Computed values

With HSE06+D3(BJ), we obtain for Hf2ZrTiSe8 (P2/m) a calculated max. energy gap near EF of 0.721 eV and a calculated E_LUMO − E_HOMO of 0.721 eV.
With optPBE-vdW, we obtain for the (100) surface of Y2Cr2CSi2 (C2/m, No. 12) (12.8 Å slab) (remark: doubtful: it includes the strain energy of another functional's geometry) a surface energy per unit area of 2.44 J/m².
With r2SCAN, we obtain for a Pb_{Tl} center (site 1 of 2) in ordered K0.5Na0.5TlBr2 (P2/m, No. 10) (1/8 substitution) an energy of substitution of 1.54 eV.
With r2SCAN-L, we obtain for a neutral Y-on-Mg antisite in MgYHgTl (F-43m) (32-atom cell, from the pure elements) (remark: doubtful: it includes the strain energy of another functional's geometry) a defect formation enthalpy ΔHf of -0.06 eV.
With HISS, we obtain for the (110) surface of Cs2MnBr6 (Fm-3m, No. 225) (11.2 Å slab) a maximum local spin moment of 3.775 μ_B.
Calculations on the (110) surface of IrRh3 (Pmmm) (8.8 Å film) with HSE06 (remark: doubtful: it includes the strain energy of another functional's geometry) yield a surface energy per unit area of 2.42 J/m².
Calculations on a (110) slab of Pb3S2I2 (about 12 Å thick, orientation given in the ordered crystal's axes, with strontium in place of the outermost lead) with PBEsol yield an E_vac − E_VBM of 5.66 eV.
With r2SCAN, we obtain for a neutral Ag vacancy in Ag2SnSiTe4 (Fmm2) (32-atom cell, from the pure elements) a defect formation enthalpy ΔHf of 0.24 eV.
With r2SCAN, we obtain for a Se_{P} center (site 1 of 3) in ordered In0.6Ga0.4P (C2, No. 5) (1/15 substitution) an energy of substitution of 0.72 eV.
With DD-r2SCANH, we obtain for P substituting for S (next to 6 Sr) in Sr3CaS4 (P4/mmm) (1 in 16) (remark: doubtful: the run may have ended in a false, metastable or unconverged electronic or spin state) a calculated max. energy gap near EF of 2.423 eV and a calculated E_LUMO − E_HOMO of 0.000 eV.
Calculations on a vanadium atom occupying a Cd lattice site in chalcopyrite CdGeP2 (I-42d, No. 122) (25% V-doped) with PBEsol yield a net spin magnetic moment per cell of 2.958 μ_B and a maximum local spin moment of 1.964 μ_B.
With r2SCAN, we obtain for Ga substituting for Hg (site 1 of 3) in CdHgTe2 (Pm) (1 in 6) an energy of substitution of 0.23 eV.
Calculations on a B_{Si} center (site 1 of 6) in PtSi3P2 (P1, No. 1) (16.7% B-doped) with r2SCAN yield a calculated max. energy gap near EF of 0.432 eV and a calculated E_LUMO − E_HOMO of 0.000 eV.
With r2SCAN, we obtain for Cl substituting for Se (site 2 of 3) in In4S3Se3 (Cm) (1 in 9) a unit-cell edge length a of 13.47 angstrom, a lattice parameter b of 4.122 angstrom, a unit-cell edge length c of 11.47 angstrom, a mean distance between the dopant and its 3 nearest neighbours of 2.712 angstrom and a relative variation of the volume per atom of 1.608 %.
Calculations on Y2Co2Ga (P4/mbm, No. 127) with HSEsol yield an electronic DOS in a window of about ±0.4 eV centered on the Fermi energy of 0.492 states/eV per atom, a spin polarization near the Fermi level of -16.65 % and a maximum local spin moment of 1.612 μ_B.
With HISS, we obtain for a 2D sheet of ScPS4 (P-1, No. 2) (2-layer stack) a calculated direct band gap of 3.550 eV and a hole effective mass (harmonic mean over directions) of 1.414 m₀.
Calculations on the (0001) surface of Au2Ga2Sn (P6_3/mmc, No. 194) (6.4 Å slab) with r2SCAN+SOC (remark: doubtful) yield a vacuum work function of 4.36 eV.
With r2SCANh, we obtain for a neutral Se vacancy (site 4 of 7) in HfSn3SSe7 (P3m1) (36-atom cell) a calculated max. energy gap near EF of 1.138 eV and a calculated E_LUMO − E_HOMO of 1.138 eV.
Calculations on Zn substituting for Al (site 3 of 4) in CdAl4As4S (R3m) (1 in 16) with r2SCAN yield a unit-cell edge length a of 4.019 angstrom, a unit-cell edge length c of 49.89 angstrom, a mean distance between the dopant and its 4 nearest neighbours of 2.470 angstrom and a relative variation of the volume per atom of -0.047 %.
Calculations on CoSb2O3Br2 (P-1) with rVV10 (remark: not the ground state) yield a calculated band gap of 0.74 eV.
Calculations on the (110) surface of ordered TaW0.5Mo1.5N2 (P4mm, No. 99) (8.5 Å slab) with r2SCAN+SOC yield an electronic DOS in a window of about ±0.2 eV centered on the Fermi energy of 0.388 states/eV per atom.
With r2SCAN, we obtain for a (111) slab of Fr2PtI6 (about 13 Å thick, orientation given in the ordered crystal's axes, with rubidium in place of the outermost francium) an electron affinity χ of 4.83 eV.
With r2SCANh, we obtain for a Br_{O} center (next to 1 Cr) in In2CrTeO8 (Cmmm, No. 65) (1/16 substitution) (remark: doubtful) a calculated max. energy gap near EF of 1.007 eV and a calculated E_LUMO − E_HOMO of 1.007 eV.
With r2SCAN, we obtain for W3Fe4Ga (Pmmm, No. 47) a polycrystalline longitudinal elastic wave velocity vl of 4.812 km s⁻¹, an aggregate shear-wave velocity VS of 2.409 km s⁻¹ and a Debye temperature from elastic constants of 338.1 K.
With r2SCAN, we obtain for Ti2PtCuAl2 (P-6m2, No. 187) a unit-cell edge length a of 4.346 angstrom, a unit-cell edge length c of 5.482 angstrom, a density ρ of 7.561 g/cm³, a mean nearest-neighbor separation of 2.583 angstrom and a shortest interatomic distance of 2.509 angstrom.
With HSE06, we obtain for Nb4BSi (P4/mcc) (remark: doubtful: it includes the strain energy of another functional's geometry) a formation enthalpy of -0.68 eV/atom.
Calculations on NaCaVO4 (Cmcm, No. 63) with DD-RSH-CAM yield a calculated max. energy gap near EF of 7.699 eV and a calculated E_LUMO − E_HOMO of 7.699 eV.
Calculations on the (100) surface of Pd8Al2Sb (C2/m, No. 12) (13.2 Å slab) with HSE06 yield a vacuum work function of 4.47 eV.
With r2SCAN+SOC, we obtain for Sr2AuAg3Al4 (P-4m2, No. 115) an electronic DOS in a window of about ±0.4 eV centered on the Fermi energy of 0.457 states/eV per atom.
With PBEsol, we obtain for a Ru_{Fe} center (site 1 of 2) in Sr2LaFe3O9 (P-3m1, No. 164) (1/9 substitution) an electronic DOS in a window of about ±0.4 eV centered on the Fermi energy of 0.351 states/eV per atom, a spin polarization near the Fermi level of -36.97 %, a net spin magnetic moment per cell of 28.46 μ_B and a maximum local spin moment of 2.674 μ_B.
Calculations on Ru substituting for Zn (site 2 of 2) in 4H-ZnS (P63mc) (1 in 16) with r2SCAN yield a unit-cell edge length a of 3.801 angstrom, a unit-cell edge length c of 12.52 angstrom, a mean distance between the dopant and its 4 nearest neighbours of 2.346 angstrom and a relative variation of the volume per atom of 0.065 %.
With PBEsol, we obtain for the (100) surface of BaAuIn2Si (I4mm) (9.2 Å film) a vacuum work function of 3.69 eV.